Computed values

| Compound | Case | Method | Remark | Result |
|---|---|---|---|---|
| bare amorphous InGaZnO4 | surface Zn atom (bonded to H and 3 O; 1.4 Å below the adsorbate-free surface's top heavy atom) beside reacted SiH3(NiPr2) (split into C6H16NSi (on Ga and O) and H (on Zn)), coverage 0.86 per nm² | PBEsol ΔSCF on r2SCAN+rVV10 geometries | its lab check passed, but had no case like this; one small patch, and a learned potential made the glass; other products may be lower | core-level Zn 2p3/2 binding-energy shift (relative to the substrate's own line) -0.16 eV |
| hydroxyl-terminated wurtzite ZnO(0001) with bridging OH at a surface density of 5.6 nm⁻² | surface Zn atom (bonded to 4 O; 1.3 Å below the adsorbate-free surface's top heavy atom; one of 2 alike) beside intact adsorbed EtOH, coverage 0.92 per nm² | HSE06 ΔSCF on r2SCAN+rVV10 geometries | the slab has an unscreened polarization field; the slab's own field lowers the top's lines by roughly 0.2 eV against the substrate's; at best metastable, as a reacted form is lower; a bond of the surface opens | core-level Zn 2p3/2 binding-energy shift (relative to the substrate's own line) 0.55 eV |
| bare (0001)-oriented ruthenium surface | Zn atom (in CH3Zn; bonded to C, and to 3 Ru of the surface) of reacted ZnMe2 (split into CH3Zn (on Ru) and CH3 (on Ru)), coverage 0.99 per nm² | PBEsol ΔSCF on r2SCAN+rVV10 geometries | not checked against measurements; other products may be lower | core-level Zn 2p3/2 binding-energy shift (relative to Zn bonded to 2 C in gaseous ZnMe2, after adding the adsorbate-free surface's work function) -2.62 eV |
| bare (111)-oriented aluminum surface | Zn atom (in C2H5Zn; bonded to C, and to 3 Al of the surface) of reacted ZnEt2 (split into C2H5Zn (on Al) and C2H5 (on Al)), coverage 0.91 per nm² | RPBE ΔSCF on r2SCAN+rVV10 geometries | not checked against measurements; other products may be lower | core-level Zn 2p3/2 binding-energy shift (relative to Zn bonded to 2 C in gaseous ZnEt2, after adding the adsorbate-free surface's work function) -2.91 eV |
| gaseous diisopropylzinc (Zn(iPr)2) | Zn atom (bonded to 2 C), isolated molecule | PBEsol ΔSCF on r2SCAN+rVV10 geometries | its lab check passed, but lacked some of these elements | core-level Zn 2p3/2 binding-energy shift (relative to Zn bonded to 2 C in gaseous ZnMe2) -0.48 eV |
| clean (100) surface of germanium with p(2×2) ordering of buckled dimers | Zn atom (in C2H5Zn; bonded to C, and to Ge of the surface) of reacted ZnEt2 (split into C2H5Zn (on Ge) and C2H5 (on Ge)), coverage 0.78 per nm² | PBEsol ΔSCF on r2SCAN+rVV10 geometries | not checked against measurements; other products may be lower | core-level Zn 2p3/2 binding-energy shift (relative to Zn bonded to 2 C in gaseous ZnEt2) -1.59 eV |
| bare (111)-oriented copper surface | Zn atom (in C2H5Zn; bonded to C, and to 3 Cu of the surface) of reacted ZnEt2 (split into C2H5Zn (on Cu) and C2H5 (on Cu)), coverage 0.67 per nm² | RPBE ΔSCF on r2SCAN+rVV10 geometries | not checked against measurements; other products may be lower | core-level Zn 2p3/2 binding-energy shift (relative to Zn bonded to 2 C in gaseous ZnEt2, after adding the adsorbate-free surface's work function) -2.37 eV |
| bare RuAl (110) substrate | Zn atom (in CH3Zn; bonded to C, and to 2 Ru of the surface) of reacted ZnMe2 (split into CH3Zn (on Ru) and CH3 (on Al and Ru)), coverage 1.00 per nm² | r2SCAN ΔSCF on r2SCAN+rVV10 geometries | not checked against measurements; other products may be lower | core-level Zn 2p3/2 binding-energy shift (relative to Zn bonded to 2 C in gaseous ZnMe2, after adding the adsorbate-free surface's work function) -3.10 eV; initial-state part of the Zn 2p3/2 shift (relative to Zn bonded to 2 C in gaseous ZnMe2, after adding the adsorbate-free surface's work function) 0.41 eV; final-state (screening) part of the Zn 2p3/2 shift (relative to Zn bonded to 2 C in gaseous ZnMe2, after adding the adsorbate-free surface's work function) -3.51 eV |
| bare GaAs (110) substrate | Zn atom (in C2H5Zn; bonded to C, and to As of the surface) of reacted ZnEt2 (split into C2H5Zn (on As) and C2H5 (on Ga)), coverage 0.74 per nm² | r2SCAN ΔSCF on r2SCAN+rVV10 geometries | not checked against measurements; other products may be lower | core-level Zn 2p3/2 binding-energy shift (relative to Zn bonded to 2 C in gaseous ZnEt2) -1.03 eV; initial-state part of the Zn 2p3/2 shift (relative to Zn bonded to 2 C in gaseous ZnEt2) 1.10 eV; final-state (screening) part of the Zn 2p3/2 shift (relative to Zn bonded to 2 C in gaseous ZnEt2) -2.13 eV |
| bare monoclinic HfO2(-111) | Zn atom (bonded to 2 C, and to 2 O of the surface) of intact adsorbed ZnEt2, coverage 0.76 per nm² | PBEsol ΔSCF on r2SCAN+rVV10 geometries | not checked against measurements | core-level Zn 2p3/2 binding-energy shift (relative to Zn bonded to 2 C in gaseous ZnEt2) -2.02 eV |
| (111)-oriented CoSi2 with a bare surface ending in the atomic planes Si, Co, Si | Zn atom (in C2H5Zn; bonded to C, and to 3 Si and 2 Co of the surface) of reacted ZnEt2 (split into C2H5Zn (on Co and Si) and C2H5 (on Si)), coverage 0.91 per nm² | RPBE ΔSCF on r2SCAN+rVV10 geometries | not checked against measurements; other products may be lower | core-level Zn 2p3/2 binding-energy shift (relative to Zn bonded to 2 C in gaseous ZnEt2, after adding the adsorbate-free surface's work function) -2.35 eV |